First-principles data

Calculations on monoclinic N2O8Sr2Zn (C2/m) with MACE-MPA-0 (machine-learned potential) (remark: without LO-TO splitting) yield a maximum zone-center phonon frequency (no LO-TO splitting) of 936 1/cm. With DFT (PBEsol), we obtain for rhombohedral Ga2Mo3Ru3 (R3m) (+3% biaxial strain in the (0001) plane) an average DOS within approximately ±0.2 eV of the Fermi level of 0.453 states/eV per atom, a strain energy per atom of 30.05 meV atom⁻¹ and a half-trace of the in-plane stress tensor (compression negative) of 10.83 GPa. With SevenNet-0 (machine-learned potential), we obtain for tetragonal AlNaSe4Si (I-4) (remark: without LO-TO splitting) a maximum zone-center phonon frequency (no LO-TO splitting) of 375 1/cm. With MGGAC, we obtain for fcc Co a total magnetic moment per atom of 1.81 Bohr magnetons per atom. Experiment gives Co (Fm-3m) a saturation moment per atom of 1.7 μB (fcc, approximate value). With PET-OMat-S (machine-learned potential), we obtain for monoclinic Ta7W (C2/m) a ΔH_f of -0.02 eV per atom. Calculations on monoclinic Co2Fe3Ni3Pt4 (P2/m) with PBEsol+DMFT yield a maximum dynamically screened moment of a d shell in the paramagnetic state of 2.609 μ_B and a largest equal-time local magnetic moment of any d shell of 2.826 μ_B. With DFT (r2SCAN), we obtain for La3Pd4Ga4 (Immm) a ΔH_f of -0.87 eV per atom. Calculations on orthorhombic AlGa2In2Sb5 (C2221) with hybrid DFT (HSE06) yield an atomic volume of 31.3 A^3/atom. Calculations on tetragonal NiTa5 (P4/mmm) with MACE-MPA-0 (machine-learned potential) yield a ΔH_f of -0.05 eV per atom. With DFT (PBEsol), we obtain for rhombohedral B2BaO4 (R3c) (-2% uniaxial strain along [0001]) a lowest ω_opt(Γ) (< 0 if imaginary) of 59.32 1/cm, a mean high-frequency relative permittivity of 2.908, a directionally averaged long-wavelength refractive index of 1.705 and a refractive index difference n_e − n_o of -0.133. As measured, unstrained B2BaO4 (R3c) has a refractive index of 1.67 (single crystal). As measured, unstrained B2BaO4 (beta, R3c) has a size of the birefringence of 0.118. Calculations on cubic BeTe (F-43m) (+0.8% biaxial strain in the (111) plane) with DFT (PBEsol) yield a hole eff. mass (directional harmonic avg.) of 0.287 m_e, a strain energy per atom of 1.237 meV atom⁻¹ and a half-trace of the in-plane stress tensor (compression negative) of 1.110 GPa. With SevenNet-0 (machine-learned potential), we obtain for rhombohedral AsInSeZn (R3m) (+4.5% biaxial strain in the (0001) plane, other dimensions held) a strain energy per atom of 32.21 meV atom⁻¹ and a half-trace of the in-plane stress tensor (compression negative) of 3.791 GPa.